DFT results

With r²SCAN, we obtain for the (001) facet of Au₂Rh₃Hf₄Na [P4/mmm, #123] (terminated at a different atomic plane) a surface energy σ of 0.76 J/m².
With r²SCAN, we obtain for the (0001) surface of MgAu3 [P63/mmc] a surface energy σ of 0.92 J/m².
Calculations on the (001) surface of CsPd2P2 [I4/mmm] with r2SCAN+rVV10 yield a surface energy σ of 0.48 J/m².
With GGA-PBE, we obtain for the (100) facet of Mg₃La [Fm-3m, #225] a surface energy σ of 0.84 J/m².